Calculated properties

Crystal & Symmetry & System & Method & Remark & Result \\
\hline
Ra2YMoO6 & Fm-3m & - & PBEsol & - & K$_{0}$ 149 GPa \\
Zr$_{4}$Nb$_{4}$Sn$_{3}$Ge & Amm2, #38 & - & rVV10 & doubtful: it includes the strain energy of another functional's geometry & mixing energy relative to ZrNbSn and ZrNbGe in the I4/mmm structure 18.91 meV per atom \\
Mg5ZnS2Te4 & P3m1 & -1.2% biaxial strain in the (0001) plane & optB86b-vdW+U & - & computed minimum direct energy gap 1.599 eV \\
RbIn$_{4}$I$_{5}$ & I4/m, #87 & - & PBE0+SOC & - & computed bandgap energy 3.0 eV \\
Au$_{3}$Sn$_{6}$BiSb$_{2}$ & C2/m, #12 & - & PBEsol & without LO-TO splitting & maximum zone-center phonon frequency (no LO-TO splitting) 131 cm⁻¹ \\
PbZn$_{3}$O$_{4}$ & P$\bar{4}$m2, #115 & - & r2SCAN & - & formation enthalpy -1.4 eV/atom \\
Cs$_{2}$RbKI$_{4}$ & Cmmm, #65 & - & PBEsol & - & G$_{VRH}$ 4.87 GPa; E$_{VRH}$ 12.67 GPa; highest phonon frequency at q = 0 for the cell used in the calculation 88.26 cm⁻¹; mixing energy relative to Rb$_{3}$KI$_{4}$ and Cs$_{3}$KI$_{4}$ in the Cmmm structure 9.313 meV per atom; ν$_{VRH}$ 0.302; longitudinal sound velocity v$_{l}$ (polycrystalline) 2.173 km s⁻¹ \\
Mg$_{4}$ZnCd$_{3}$Ga$_{4}$ & P$\bar{4}$3m, #215 & - & PET-OMAD-S (machine-learned potential) & - & longitudinal sound velocity v$_{l}$ (polycrystalline) 3.549 km s⁻¹; polycrystalline transverse sound velocity 1.539 km s⁻¹; elastic Debye temperature θ$_{D}$ 187.0 K \\
TaNbPt2 & C2/m & +0.8% biaxial strain in the (001) plane & PBEsol & - & lowest zone-center optical phonon frequency (negative if imaginary) 75.40 cm⁻¹ \\
Rb$_{2}$Ga$_{2}$Br$_{5}$Cl & P1, #1 & - & r2SCAN+D3(BJ)-ATM & - & hole effective mass (harmonic mean over directions) 2.005 m0 \\
Sc$_{2}$InC & R$\bar{3}$m, #166 & - & r2SCAN & - & basal-plane ρλ 18.25 10⁻¹⁶ Ω m²; ρλ along the c-axis 255.5 10⁻¹⁶ Ω m² \\
Ga$_{3}$AlP$_{2}$Sb$_{2}$ & Pmm2, #25 & - & HSE06 & - & computed bandgap energy 0.9 eV \\